| Crystal | Symmetry | Theory | Result |
|---|---|---|---|
| ScPdAs | F-43m | HSE06 hybrid DFT | calculated minimum direct energy gap 1.04 eV; calculated band gap including spin-orbit coupling 0.70 eV |
| Ag1 Ca3 Si3 | C2/m | r2SCAN meta-GGA | K0 58 GPa |